First-principles data

Q: What does DFT-PBEsol give for AlCo [No. 166] (-1.5% uniaxial strain along [11-20])?
A: The density of states within about 0.2 eV of the Fermi level is 0.904 states/eV per atom, the mean Fermi velocity is 3.442 10⁵ m/s, the spin polarisation near the Fermi level is -26.57 %, the largest spin moment on one atom is 0.634 μB, the energy relative to the unstrained cell is 1.543 meV/atom and the uniaxial stress, positive in tension is -2.762 GPa.

Q: What does SevenNet-l3i5 (machine-learned potential) give for Cd2HgS2Se [P3m1]?
A: The lowest optical phonon at the zone centre (negative if imaginary) is 26.34 cm⁻¹.

Q: What does DFT-r2SCAN give for FeNa4O3 [No. 9] (spins ferromagnetic)?
A: The largest spin moment on one atom is 3.489 μB.

Task: estimate the DFT-PBEsol result for PbSrAsI [No. 25] (at 1.5 GPa).
Answer: longest distance from I to its first shell of neighbours 3.137 Å and change in volume -6.694 %

Q: What does MACE-MPA-0 (machine-learned potential) give for V2Hf3 [No. 156]?
A: The lowest optical phonon at the zone centre (negative if imaginary) is -26.92 cm⁻¹.

Q: What does DFT-PBEsol give for Sn2ZnMgO6 [No. 146] (remark: without LO-TO splitting)?
A: The highest zone-center phonon frequency is 610 cm⁻¹.

Task: estimate the DFT-PBE result for HfSiC2 [No. 156] (-1.5% biaxial strain in the (11-20) plane).
Answer: volume 13.0 Å³ per atom

Q: What does DFT-r2SCAN give for AlCuMn6C2 [No. 123]?
A: The net magnetic moment is 1.92 μB per atom.

Q: What does optB88-vdW give for SbI3Cl8 [No. 2] (+1% uniaxial strain along [100], other dimensions held) (remark: doubtful)?
A: The mean electron effective mass is 2.22 electron masses.

Task: estimate the DFT-PBEsol result for InRe6GeC2 [No. 123].
Answer: formation energy 0.50 eV per atom

Task: estimate the revPBE result for rocksalt TiC [No. 225].
Answer: bulk modulus 243 GPa
When it is measured, the bulk modulus is 242 GPa (NaCl structure, from elastic constants).

Task: estimate the DFT-PBEsol result for AlGaAs2 [No. 156] (+3.6% biaxial strain in the (0001) plane, other dimensions held).
Answer: mean electron effective mass 0.04 electron masses

Task: estimate the DFT-PBE result for PtTi3Si4 [No. 6] (+1% uniaxial strain along [010]).
Answer: volume 15.0 Å³ per atom

Task: estimate the DFT (LDA) result for wurtzite ZnO (+2.4% uniaxial strain along [0001], other dimensions held).
Answer: calculated smallest direct gap 0.974 eV
As measured, unstrained ZnO (wurtzite, P63mc) has a band gap of 3.2 eV.

Q: What does DFT-PBEsol give for GaIn3N4 [No. 156]?
A: The density is 6.746 g/cm³, the mean distance to the nearest neighbour is 2.072 Å, the lattice constant a is 3.448 Å, the lattice constant c is 11.24 Å and the mean distance from the N site to its 4 nearest neighbours is 2.111 Å.

Q: What does HSE06@PBE give for Zr3HfSe8 [No. 111]?
A: The calculated band gap is 1.52 eV.

Q: What does DFT-PBEsol give for SnGe2Te3 [No. 164] (+4.5% uniaxial strain along [11-20], other dimensions held)?
A: The energy relative to the unstrained cell is 16.56 meV/atom and the uniaxial stress, positive in tension is 4.100 GPa.

Q: What does DFT-PBE give for ZnMg3O4 [No. 221]?
A: The bulk modulus is 154 GPa.

Q: What does DFT-PBEsol give for Pd5CoSi2Ge [Amm2] (-2% uniaxial strain along [100])?
A: The volume is 13.7 Å³ per atom.

Task: estimate the TPSS result for TiHfO4 [No. 115] (remark: doubtful).
Answer: mean electron effective mass 1.13 electron masses

Q: What does DFT-HSE06 give for SnPbBi2O6 [No. 148]?
A: The calculated band gap is 2.80 eV.

Q: What does MACE-MPA-0 (machine-learned potential) give for ReNbGe2Si2 [No. 8] (+0.5% biaxial strain in the (001) plane)?
A: The energy relative to the unstrained cell is 0.731 meV/atom and the mean in-plane stress, positive in tension is 1.583 GPa.

Q: What does DFT-PBE give for In2GaBP4 [No. 6] (+4.5% shear strain between [010] and [001]) (remark: doubtful: the gap is so narrow that the bands may be inverted)?
A: The hole mass (harmonic mean over directions) is 0.212 m_e.

Q: What does DFT-PBEsol give for 3C-SiC [F-43m] (+3% biaxial strain in the (001) plane)?
A: The calculated band gap is 0.76 eV.
In experiments on unstrained SiC (cubic, F-43m), the band gap is 2.42 eV.